crystal  space group  case  theory  result
Co5CuGa4  P4/mmm  (110) surface, 6.0 Å film  DFT (PBEsol)  mean NN distance 2.404 angstrom; vertical distance between the film's topmost and bottommost nuclei 4.396 angstrom; separation of the closest pair of atoms 2.353 angstrom
Ru2Co2NiAl5  -  film, in (11-20) orientation,, thickness ≈ 8 Å, indices referred to the ordered cell, Ga substituted for the outermost Al  DFT (PBEsol)  mean NN distance 2.464 angstrom; thickness t measured between outermost atomic centres 6.519 angstrom; first-neighbor distance from a substitutional site to the film's host atoms 2.444 angstrom
(010) MgPd6Zn5 surface  Cmmm, #65  18.4 Å thick layer  r2SCAN meta-GGA  mean NN distance 2.626 angstrom; vertical distance between the film's topmost and bottommost nuclei 16.58 angstrom; separation of the closest pair of atoms 2.592 angstrom
(10-11) SrAs2O6 surface  P63/mcm, #193  3.9 Å thick layer  HSE06 hybrid DFT  mean NN distance 1.778 angstrom; vertical distance between the film's topmost and bottommost nuclei 4.105 angstrom; separation of the closest pair of atoms 1.625 angstrom
(110) VB surface  I41/amd, #141  4.2 Å thick layer  r2SCAN meta-GGA  mean NN distance 1.956 angstrom; vertical distance between the film's topmost and bottommost nuclei 3.043 angstrom; separation of the closest pair of atoms 1.749 angstrom
(110) Mg3ZnIn2 surface  P4/mmm, #123  6.7 Å thick layer  r2SCAN meta-GGA  mean NN distance 2.926 angstrom; vertical distance between the film's topmost and bottommost nuclei 4.894 angstrom; separation of the closest pair of atoms 2.732 angstrom
(100) BaIn2Ga2 surface  I4/mmm, #139  7.1 Å thick layer  r2SCAN meta-GGA  mean NN distance 2.909 angstrom; vertical distance between the film's topmost and bottommost nuclei 5.268 angstrom; separation of the closest pair of atoms 2.598 angstrom
(001) RhNi3 surface  Pmmn, #59  8.8 Å thick layer  r2SCAN meta-GGA  mean NN distance 2.465 angstrom; vertical distance between the film's topmost and bottommost nuclei 7.189 angstrom; separation of the closest pair of atoms 2.417 angstrom
Fe4CoSi  -  film, in (101) orientation,, thickness ≈ 11 Å, indices referred to the ordered cell, Os substituted for the outermost Fe  DFT (PBEsol)  mean NN distance 2.392 angstrom; thickness t measured between outermost atomic centres 9.711 angstrom; first-neighbor distance from a substitutional site to the film's host atoms 2.401 angstrom
(11-20) RbCaCO3F surface  P-6m2, #187  7.7 Å thick layer  HSE06 hybrid DFT  mean NN distance 1.793 angstrom; vertical distance between the film's topmost and bottommost nuclei 7.192 angstrom; separation of the closest pair of atoms 1.259 angstrom
(010) CaNi2P4 surface  Fddd, #70  6.9 Å thick layer  r2SCAN meta-GGA  mean NN distance 2.223 angstrom; vertical distance between the film's topmost and bottommost nuclei 5.773 angstrom; separation of the closest pair of atoms 2.079 angstrom
Hf2ZrPbS4Te4  -  2D sheet  r2SCAN meta-GGA  mean NN distance 2.665 angstrom; thickness t measured between outermost atomic centres 3.749 angstrom; cell parameter a 7.883 angstrom; lattice constant b 13.37 angstrom; average distance between Zr and its 4 nearest neighbours 2.570 angstrom; average distance between Pb and its 4 nearest neighbours 2.817 angstrom
(100) LaAu2Zn2 surface  I4/mmm, #139  8.2 Å thick layer  r2SCAN meta-GGA  mean NN distance 2.710 angstrom; vertical distance between the film's topmost and bottommost nuclei 6.156 angstrom; separation of the closest pair of atoms 2.580 angstrom
(010) In2AlF6 surface  C2/m, #12  10.8 Å thick layer  r2SCAN meta-GGA  mean NN distance 1.873 angstrom; vertical distance between the film's topmost and bottommost nuclei 9.556 angstrom; separation of the closest pair of atoms 1.787 angstrom
AgNCO  P21/m, #11  2D sheet, layer count 1  r2SCAN+D3(BJ)  mean NN distance 1.408 angstrom; thickness t measured between outermost atomic centres 6.744 angstrom; cell parameter a 3.378 angstrom; lattice constant b 6.090 angstrom
PbO2  I4/m  (110) surface, 15.9 Å film  r2SCAN meta-GGA  mean NN distance 2.157 angstrom; vertical distance between the film's topmost and bottommost nuclei 15.20 angstrom; separation of the closest pair of atoms 2.114 angstrom
VWAl  P3m1  (11-20) surface, 10.8 Å film  r2SCAN meta-GGA  mean NN distance 2.578 angstrom; vertical distance between the film's topmost and bottommost nuclei 8.793 angstrom; separation of the closest pair of atoms 2.484 angstrom
(010) SiGe2N4 surface  P21/m, #11  6.0 Å thick layer  r2SCAN meta-GGA  mean NN distance 1.719 angstrom; vertical distance between the film's topmost and bottommost nuclei 5.046 angstrom; separation of the closest pair of atoms 1.616 angstrom
CaMgS2  -  film, in (001) orientation,, thickness ≈ 8 Å, indices referred to the ordered cell, Cd substituted for the outermost Mg  DFT (PBEsol)  mean NN distance 2.547 angstrom; thickness t measured between outermost atomic centres 5.792 angstrom; first-neighbor distance from a substitutional site to the film's host atoms 2.465 angstrom
(11-20) RbLi2SbBr6 surface  R-3, #148  10.3 Å thick layer  DFT (PBEsol)  mean NN distance 2.668 angstrom; vertical distance between the film's topmost and bottommost nuclei 9.267 angstrom; separation of the closest pair of atoms 2.427 angstrom
Hf2Zr2S5Te3  Pm  sheet, 3 layers  r2SCAN+D3(BJ)  mean NN distance 2.630 angstrom; thickness t measured between outermost atomic centres 16.86 angstrom; avg. interlayer spacing 6.471 angstrom
Ti5Zn2Al  I4/mmm  (100) surface, 7.9 Å film  r2SCAN meta-GGA  mean NN distance 2.722 angstrom; vertical distance between the film's topmost and bottommost nuclei 5.960 angstrom; separation of the closest pair of atoms 2.685 angstrom
(311) fluorite-type AuIn2 surface  -  11.8 Å thick layer  r2SCAN meta-GGA  mean NN distance 2.792 angstrom; vertical distance between the film's topmost and bottommost nuclei 10.87 angstrom; separation of the closest pair of atoms 2.717 angstrom
SrTa2O6  -  (010) film, about 8 Å thick (on the ordered crystal's own axes), with Sb for the outermost Ta  DFT (PBEsol)  mean NN distance 1.954 angstrom; thickness t measured between outermost atomic centres 6.344 angstrom; first-neighbor distance from a substitutional site to the film's host atoms 1.846 angstrom